Ge–H bond oxidation in Ge(GeH3)F2-H (germanium cluster model) by aqueous H2O2, multistep oxidation in 1 M etchant with 3 extra explicit solvent waters by r²SCAN-D4/SMD//B3LYP-D4 (remark: this method missed its lab check) -> Gibbs energy change ΔG for forming the prereaction complex from the separated reactants at 25 °C 20.6 kJ mol⁻¹, free energy ΔG of the reaction intermediate referenced to infinitely separated reactants (adduct, 25 °C) 32.3 kJ mol⁻¹, Gibbs free energy change from the free reactants to the second transition state (H–O bond forms as the Ge–H and O–O bonds break) at 25 °C 87.5 kJ mol⁻¹, relative Gibbs energy of the post-reaction complex (25 °C, separated reactants as zero) -369.4 kJ mol⁻¹
otherwise H-covered 3C-SiC(001)-2×1, band of the bend of CH bonded to C and Si (the higher in wavenumber of 2 such; one mode per cell) at the reacting site after the step C2H2(g) → C2H2* (at the two atoms of one dimer (bare Si and bare Si)), A_cell = 1.5 nm² by rev-vdW-DF2 (remark: not checked against measurements; the product may have lower forms) -> IIR per cell (E ⊥ surface) 0.0 km/mol
InGaZnO4 in a low-density amorphous state at 5.53 g/cm³, metal with a share of the trapped electrons at interstitial H (charge -1; with two electrons trapped on metals) by r²SCAN ΔSCF (remark: not checked against measurements; a learned potential made the glass; some sites may ionize in a larger cell; most sites include a lasting rearrangement of the glass; most sites are probably less stable than at charge +1) -> 1-standard-deviation spread of the Ga 2p XPS chemical shift over the 7 sites at which that atom is gallium 0.38 eV
ScAl3 (Pm-3m, No. 221), Si substitutional on Sc by r²SCAN (remark: not checked against measurements) -> defect formation energy of dissolved Si, chemical potentials fixed by bulk Si and bulk Sc 3.58 eV
PH* dissociation to H* and P* on the Ir(111) surface by harmonic transition-state theory on r²SCAN+rVV10//rev-vdW-DF2 (remark: the same calculation in rev-vdW-DF2 missed its lab check on barriers; the saddle is mainly another motion than the bond's breaking) -> decadic logarithm of the forward rate coefficient in s⁻¹ at 200 °C 8.4, decadic logarithm of the forward rate coefficient in s⁻¹ at 300 °C 9.3, decadic logarithm of the forward rate coefficient in s⁻¹ at 400 °C 9.9, common logarithm of the rate constant of the back reaction in s⁻¹ per site, at 300 °C and unit coverages 3.9
O2 molecule at an interstitial site in amorphous InGaZnO with an In:Ga:Zn ratio of 1:4:1, site: beside a void, form at q = 0: triplet O2, metal bonds: none on either O by HISS (remark: a learned potential made the glass; not checked against measurements, and a related check on crystals missed; one site in one model) -> (0/-2) level's depth below the conduction band minimum 0.65 eV, (0/-1) level's depth below the conduction band minimum 0.60 eV, (-1/-2) level's depth below the conduction band minimum 0.71 eV
amorphous InGaO_x (In/Ga = 1/1), metal with the most spin at an O vacancy holding one H (charge 0; with one electron trapped on metals) by LAK on r²SCAN geometries (remark: not checked against measurements; a learned potential made the glass; the isotropic part lacks core polarization; such forms are almost never the stable ones; some sites may ionize in a larger cell) -> isotropic ¹¹⁵In hyperfine coupling (mean over 4 sites where that is In) 6059 MHz, A_iso(¹¹⁵In) (min. of 4 sites where that metal is In) 3383 MHz, A_iso(¹¹⁵In) (max. of 4 sites where that metal is In) 8032 MHz, scatter (1σ) of the isotropic ¹¹⁵In hyperfine coupling (over 4 sites where that is In) 2223 MHz
layered hexagonal (held flat) AlN with B on 12.5% of the cation sites, stress-free, one quasi-random Al42B6N48 cell by r²SCAN (remark: not checked against measurements) -> relative energy with respect to the wurtzite phase 296.1 meV per formula unit
Cu (111), bare, reaction benzotriazole → C6H4N3* + H* (by C-H scission), slab cell with a surface area of 0.88 nm² by r²SCAN+rVV10 -> dTS(C–H) of the bond cleaved in the reaction 1.56 angstrom, lower bound on the imaginary frequency of the transition state 996 cm-1
reaction MoO2Cl2(g) + 3 SiH4(g) → Mo(s) + SiCl2(g) + 2 SiO(g) + 6 H2(g) by optB88-vdW//rev-vdW-DF2 (remark: this method missed its lab check, putting depositions too far uphill) -> electronic energy of reaction 3.04 eV, ΔrG at 200 °C, pi = 1 bar for every gas -0.22 eV, ΔrG at 300 °C, pi = 1 bar for every gas -0.84 eV, ΔrG at 400 °C, pi = 1 bar for every gas -1.47 eV
low-cristobalite SiO2 (101) facet terminated by single silanols at 4.9/nm², Si atom (in SiH3; bonded to 3 H, and to O of the surface) of the adsorbed product of the step O-H* + Si2H6 → O-SiH3* + SiH4, adsorbate coverage of 0.61 per nm² by r²SCAN ΔSCF on r²SCAN+rVV10 geometries (remark: not checked against measurements; the product may have lower forms) -> Si 2p3/2 core-level shift (CLS) from the line of Si with bonds to 3 H and to Si in gas-phase Si2H6 0.81 eV, initial-state contribution to the Si 2p3/2 core-level shift relative to Si bonded to 3 H and Si in gas-phase Si2H6 0.98 eV, final-state contribution to the Si 2p3/2 core-level shift relative to Si bonded to 3 H and Si in gas-phase Si2H6 -0.17 eV
bare Ru(0001), tricarbonyl(trimethylenemethane)ruthenium adsorbed on a full inhibitor layer of trichloro(propyl)silane (bound by Si(nPr)Cl3 → SiC3H7Cl* + 2 Cl*; 1.3 per nm²), less one molecule per cell,, 1.57 nm² cell by transition-state theory on r²SCAN+rVV10 (remark: not checked against measurements; with estimated vibrations) -> activation energy for molecular desorption from the Arrhenius equation at 250 °C 3.83 eV, log10 of the pre-exponential factor for molecular desorption in s⁻¹ at 250 °C 18.2, log10 k_des (k_des in s⁻¹) for desorption of the intact molecule at 150 °C -27.4, log10 k_des (k_des in s⁻¹) for desorption of the intact molecule at 250 °C -18.7, log10 k_des (k_des in s⁻¹) for desorption of the intact molecule at 350 °C -12.8
alpha-WCl6 by r²SCAN+rVV10//rev-vdW-DF2 (remark: not checked against measurements; has imaginary modes) -> Gibbs energy of formation, harmonic approximation, 200 °C, Cl2 pressure 1 bar, from solid W -0.788 eV per atom, Gibbs energy of formation, harmonic approximation, 300 °C, Cl2 pressure 1 bar, from solid W -0.724 eV per atom, Gibbs energy of formation, harmonic approximation, 400 °C, Cl2 pressure 1 bar, from solid W -0.662 eV per atom
HF2⁻-induced splitting of Si(NH2)3-NHSi(CH3)3 (SiCN model cluster) at its Si–N bond under aqueous conditions, 3 additional explicit water molecules, 1 M etchant, associative mechanism by PBE0-D3(BJ)/SMD//B3LYP-D4 (remark: this method missed its lab check; in ωB97M-V/SMD it lies below a neighboring minimum, so is no barrier from that side) -> ΔG of TS2 vs. separated reactants (H transfer, 25 °C) 16.2 kJ mol⁻¹
vacuum-separated HfO2 (001) slab containing 6 cation planes and constructed from the antipolar orthorhombic structure (space group Pbca), Miller indices referred to a 10.0 × 5.2 × 5.0 Å cell, clean surface by r²SCAN+rVV10 (remark: not checked against measurements) -> avg. bond length of surface O (CN = 2) 1.97 angstrom, mean Bader charge of 2-coordinate oxygen at the surface -1.22 e, avg. bond length of surface O (CN = 3) 2.11 angstrom, mean Bader charge of 3-coordinate oxygen at the surface -1.30 e, avg. bond length of surface O (CN = 4) 2.18 angstrom, mean Bader charge of 4-coordinate oxygen at the surface -1.33 e
β-Si3N4 (P6_3/m, No. 176), interstitial Si, net magnetization 0 μB (q = -2), 1 μB (q = -3) by HISS (remark: this method missed its lab check) -> (-2/-3) level relative to the valence band maximum 5.55 eV, (-2/-3) level's depth below the conduction band minimum 1.08 eV
CrB-type YSi (Cmcm), (100) top surface, current along [001], single crystal with fully diffuse surfaces by r²SCAN + a Boltzmann size-effect model (remark: not checked against measurements; its bulk resistivity comes from a calculation that missed its lab check) -> 295 K resistivity of a square nanowire, 5 nm × 5 nm cross-section 20.3 μΩ-cm, 295 K resistivity of a square nanowire, 10 nm × 10 nm cross-section 16.0 μΩ-cm, 295 K resistivity of a square nanowire, 20 nm × 20 nm cross-section 13.8 μΩ-cm
aqueous conversion of [NbO2(OH)3]²⁻ (distorted trigonal bipyramidal, singlet) to [NbO3(OH)]²⁻ (tetrahedral, singlet), balanced with H2O(l) by PBE0-D3(BJ)/SMD//B3LYP-D4 with no outer waters (remark: not checked against measurements) -> ΔG⦵ at 25 °C 8.6 kJ mol⁻¹
wurtzite Ga0.75Sc0.25N with compensating vacancies on 2.08% of the cation sites and compensating vacancies on 2.08% of the N sites, stress-free, one quasi-random Ga35Sc12N47 cell by HSE06 (remark: this method missed its lab check) -> calculated electronic band gap (counting any defect levels) 2.2 eV
BH3/hydroxylated anatase TiO2(001), terminal OH density 4.7 nm⁻², intact molecule, surface coverage 0.78 nm^-2 by RPBE-D3//r²SCAN+rVV10 (remark: not checked against measurements; the real surface's reconstruction is left out; counts from the monomer, though the vapour can be largely dimers; at best metastable, as a reacted form is lower in r2SCAN+rVV10) -> adsorption energy, defined as E(adsorbate/surface) − E(surface) − E(free adsorbate) -1.08 eV
boron-doped wurtzite AlN (4.17% of cation sites), fully relaxed, single Al46B2N48 SQS by HSE06 (remark: the same calculation in r2SCAN+rVV10 missed its lab check) -> kt2 (electromechanical coupling) 6.6 %
gaseous Al(SH)2, name: bis(sulfanyl)aluminium by binary-encounter-Bethe (BEB) theory on Hartree-Fock orbitals with an ωB97M-V threshold (remark: not checked against measurements) -> maximum total EI cross section 11.4 Å², electron energy at the ionization cross section maximum 57 eV
dissociative ionization of gaseous AlF by electron impact to form Al⁺ + F + 2 e⁻ by CCSD(T)//ωB97X-D3(BJ) (remark: not checked against measurements) -> thermochemical threshold Eth(0 K) 12.92 eV
amorphous In-Ga-Zn oxide (In:Ga:Zn = 2:2:1), Ga atom (bonded to 5 O; 2.55 Å from the defect) at interstitial H (charge +1; as a hydroxyl; nearest metals Ga at 2.3 Å, Ga at 2.5 Å, Ga at 2.5 Å, In at 2.6 Å and Zn at 3.0 Å) by HSE06 on r²SCAN geometries (remark: such values missed their lab check; a learned potential made the glass; the sign means little, as η is near 1) -> nuclear quadrupole coupling constant C_Q of ⁷¹Ga 9.2 MHz
diamond cubic Si (Fd-3m), vacancy of Si next to interstitial F, charge 0, spin 1/2, about Cs symmetry, nucleus: Si with 4 Si at 2.36 Å, 5.85 Å from the atom with the most spin, mean of 2 alike by PBEsol on HSE06 geometries (remark: the isotropic part lacks core polarization) -> isotropic hyperfine constant a(²⁹Si) -19.8 MHz, ²⁹Si anisotropic hyperfine parameter b (with A∥ = a + 2b) -2.03 MHz
gas-phase dissociative ionization e⁻ + AlH3(OMe2) → AlH2(OMe2) + H⁺ + 2 e⁻ by r²SCAN-D4//ωB97X-D3(BJ) (remark: not checked against measurements) -> thermochemical threshold Eth(0 K) 17.17 eV
oxygen vacancy near the a-HfO2/a-InGaZn4O7 interface, 0.6 Å into the amorphous InGaZn4O7 from interface 1, total charge +1, reaction: H in the O vacancy → the vacancy + H on a nearby anion by HSE06 + transition-state theory with a kT/h prefactor (remark: one path at one site in one model; not checked against measurements) -> log10 of the ZPE-corrected forward rate constant in s⁻¹ at 125 °C 1.8, log10 of the ZPE-corrected forward rate constant in s⁻¹ at 400 °C 6.6
amorphous oxide with a metal composition of In:Ga:Zn = 2:1:2, O atom (bonded to 2 In, 1 Ga and 1 Zn; 3.12 Å from the defect) at interstitial H (charge +1; as a hydroxyl; nearest metals In at 2.5 Å, Ga at 2.7 Å, In at 2.7 Å, In at 2.9 Å and Ga at 2.9 Å) by LAK on r²SCAN geometries (remark: such values missed their lab check; a learned potential made the glass) -> C_Q(¹⁷O) 0.89 MHz
amorphous-phase Hf2Si2O5N2, reaction Si-O + H2O → Si-OH + H-O of one molecule with one Si-O bond, at one 1.64 Å bond picked for a low transition state, with the attacked Si bonded to 3 O and 1 N, and the leaving O to 1 Si and 2 Hf at angles of 90° and 138° to the bond, in the product by r²SCAN+rVV10 (remark: a learned potential made the glass; other bonds change too; the attacked bond doesn't fully break) -> attacked-Si Bader charge 3.20 e, leaving O Bader charge -1.44 e, Bader charge on the O atom of the molecule -1.40 e, net Bader charge on the transferring H 0.65 e
MoS2, recoiling Mo atom, 2H polytype, bonded to 6 S, 150-atom cell at 0 K, at r2SCAN+rVV10's lattice, kicked about 3° off the line of one of its bonds, towards that neighbour, 3° from pointing at a bonded neighbour, 130° from the c axis, on a line that passes 0.1 Å from the S atom 2.4 Å ahead, one trajectory after a recoil of 17.2 eV by r²SCAN molecular dynamics -> distance between the recoiling atom and its original site 67.49 fs into the recoil 1.68 angstrom, distance between the recoiling atom and its original site 103.96 fs into the recoil 2.13 angstrom, distance between the recoiling atom and its original site 151.62 fs into the recoil 2.46 angstrom, distance between the recoiling atom and its original site 231.18 fs into the recoil 2.08 angstrom, distance between the recoiling atom and its original site 342.65 fs into the recoil 1.65 angstrom
amorphous Si44O66 cell representing SiOₓ at x = 1.5, reaction Si-Si + HF → Si-F + H-Si of one molecule with one Si-Si bond, at one 2.34 Å bond picked as typical, with the attacked Si bonded to 2 O and 2 Si, and the leaving Si to 4 Si at angles of 96°, 97° and 104° to the bond by transition-state theory on r²SCAN+rVV10 (remark: not checked against measurements; the glass is a bond-switching model; other bonds change too; no tunnelling or back reaction) -> log10(A/s⁻¹) at 25 °C (ZPE term included in A) 15.3, log₁₀ k (k in s⁻¹, from the reactant complex, 400 °C) 4.2, log10(r/s⁻¹) for the per-bond rate r at 400 °C and an equilibrium gas pressure of 1 bar -2.9, log10(A/s⁻¹) at 400 °C (ZPE term included in A) 14.3, log₁₀ k (k in s⁻¹, from the reactant complex, 900 °C) 8.3, log10(r/s⁻¹) for the per-bond rate r at 900 °C and an equilibrium gas pressure of 1 bar 1.0
F on O's site in a stack of amorphous HfO2 between W(110) electrodes with 6.2 more O per nm², 1.6 Å from the electrode's outer plane at interface 1, at a site bonded to 1 Hf + 2 W, 8.8×10¹³ per cm² by HSE06 (remark: one site in one model; not checked against measurements) -> defect formation energy at the electrode Fermi level, referenced to F2 and O2 molecules 0.74 eV